V5P4 [I4/m, No. 87] was studied in DFT-r2SCAN, where its shear modulus G equals 83.4 GPa, its Young's modulus equals 205 GPa, its Poisson ratio equals 0.23, its calculated density equals 4.95 g/cm³, its bulk modulus equals 124 GPa and its universal anisotropy factor A_U equals 0.83.